Task: estimate the optB88-vdW on rev-vdW-DF2 geometries result for an ordered monolayer of the thiol C4H10S (R-SH → RS* + ½ H2, R = butyl) on clean copper (110) surface (molecules packed at 3.72 per nm², 1 to a cell) (remark: not checked against measurements; without the metal adatoms that real thiolates bind; a thicker slab binds a little more weakly).
Answer: reaction energy per molecule (from the uncoated surface and the gas, negative if favourable) -1.79 eV

Task: estimate the scalar-relativistic MP2 result for an isolated pair of neutral Ta and Hg atoms (lowest electronic state found, head-on collision, by centre-of-mass energy) (remark: not checked against measurements; lacks spin-orbit coupling, which matters here).
Answer: distance of closest approach (at 1 eV) 2.305 Å, distance of closest approach (at 30 eV) 1.547 Å and distance of closest approach (at 100 eV) 1.257 Å

Task: estimate the G0W0@ωB97X-D3(BJ)//ωB97X-D3(BJ) result for gaseous Ti(OEt)2 (name: diethoxotitanium) (remark: not checked against measurements).
Answer: binding energy of occupied level 1 (counted from the highest, with levels of like energy grouped) 6.5 eV, binding energy of occupied level 2 (counted from the highest, with levels of like energy grouped) 7.7 eV, binding energy of occupied level 3 (counted from the highest, with levels of like energy grouped) 10.1 eV, binding energy of occupied level 4 (counted from the highest, with levels of like energy grouped) 10.5 eV, binding energy of occupied level 5 (counted from the highest, with levels of like energy grouped) 13.2 eV and binding energy of occupied level 6 (counted from the highest, with levels of like energy grouped) 13.2 eV

Task: estimate the r²SCAN+rVV10 result for one Xe atom on free-standing monolayer 1H-MoS2 with a hole of one ring (three Mo and three S columns) (physisorbed configuration).
Answer: theoretical gap between the filled and empty levels at Γ (in a periodic sheet of 72 atoms) 0.47 eV

Q: What does r²SCAN ΔSCF give for an O atom (of a hydroxyl; neighbours Zn at 1.99 Å (which has 4 O), Zn at 2.14 Å (5 O), In at 2.39 Å (6 O); H at 0.975 Å; 0.97 Å from the defect) at interstitial H (charge -1; as a hydroxyl; nearest metals Zn at 2.4 Å, In at 2.5 Å, Zn at 2.6 Å, In at 2.7 Å and Zn at 2.7 Å) in amorphous indium-zinc oxide (1:2 In:Zn) (remark: a learned potential made the glass; it may ionize in a larger cell; metals trap two of the electrons, and in HSE06 such forms are almost never as stable as charge +1; without the cell's charged background, about 0.2 eV higher per unit of positive charge)?
A: The core-level O 1s binding-energy shift (relative to its element's mean in the defect-free film) is 1.43 eV.

Q: What does PBEsol on rescaled r²SCAN geometries give for a free-standing 3.11 nm thick (110) film of CuAl2 (space group I4/mcm) (29 atomic layers, both faces Al-terminated and cut 1.35 Å above the next Al layer, with 4.9 F atoms/nm² adsorbed in an ordered layer on the top face) (remark: not checked against measurements)?
A: The adsorption energy per F atom (against ½ F2, negative if bound, without zero-point energy) is -4.58 eV.

Q: What does DD-RSH-CAM give for Ti<sub>i</sub> in MgZnSe<sub>2</sub> (space group No. 115) (alloy with an ordered atomic arrangement)?
A: The distance from the Ti atom to its nearest neighbour, Se (charge +3) is 2.46 Å, the distance from the Ti atom to its nearest neighbour, Se (charge +2) is 2.72 Å, the distance from the Ti atom to its nearest neighbour, Zn (charge +1) is 2.70 Å and the distance from the Ti atom to its nearest neighbour, Zn (charge 0) is 2.61 Å.

Task: estimate the r²SCAN result for an In atom (with a share of the trapped electrons; neighbours O at 2.12, 2.15 and 2.20 Å; nearest metal Zn at 2.60 Å; 1.27 Å from the defect) at an O vacancy (charge 0; the missing O was bonded to 1 In and 2 Zn; nearest metals In at 1.3 Å, Zn at 1.7 Å, Zn at 2.7 Å, Zn at 2.8 Å and Zn at 3.2 Å) in a-In–Ga–Zn–O with cation ratio In:Ga:Zn = 5:1:6 (remark: such values missed their lab check, which had only other elements; a learned potential made the glass; includes a lasting rearrangement of the glass).
Answer: quadrupole coupling C_Q of ¹¹⁵In -308 MHz and field-gradient asymmetry η 0.44

Q: What does PBEsol on HSE06 geometries give for Pt<sub>i</sub> in zinc-blende gallium(III) arsenide (charge +1, spin 1/2, about C1 symmetry, nucleus: As with 4 Ga at 2.41 to 2.47 Å, 3.93 Å from the atom with the most spin) (remark: the isotropic part lacks core polarization; in a test radical the isotropic part was over 25% off the all-electron value)?
A: The isotropic ⁷⁵As hyperfine coupling a is 14.2 MHz and the axial ⁷⁵As hyperfine coupling b (A∥ = a + 2b) is 11.3 MHz.

Q: What does GGA-PBEsol give for S<sub>Nb</sub> in niobium metal (space group No. 229) (remark: this method makes the host too soft in shear; this method missed its lab check)?
A: The change in formation energy at a hydrostatic volume change of -1.5% is -73 meV, the change in formation energy at a hydrostatic volume change of +1.5% is 65 meV, the change in formation energy at -2% biaxial strain in the (110) plane in the most favourable orientation is -169 meV and the change in formation energy at -1% strain under uniaxial stress along [100] in the most favourable orientation is -27 meV.

Task: estimate the LAK on r²SCAN+rVV10 geometries result for 2H-MoS2 (P63/mmc) with I on 6.25% of the S sites (2.3×10²¹ cm⁻³) (bulk layered crystal, periodic array of neutral dopants, at the undoped r2SCAN+rVV10 lattice, no spin-orbit coupling) (remark: the same calculation in HSE06 missed its lab check).
Answer: optical effective mass along c (undoped host with as many electrons in rigid bands) 1.21 m_e and optical effective mass perpendicular to c (undoped host with as many electrons in rigid bands) 0.729 m_e

Q: What does B3LYP-D4/C-PCM give for the third TS of the Si-N hydrolysis of SiF<sub>3</sub>-N(SiH<sub>3</sub>)<sub>2</sub> (Si3N4 cluster model) in water (no further explicit waters, etchant at 1 mol/L, associative path; at this point: Si-N breaks)?
A: The Si-N distance (bond to the leaving group) is 2.632 Å and the magnitude of the imaginary frequency is 110 cm-1.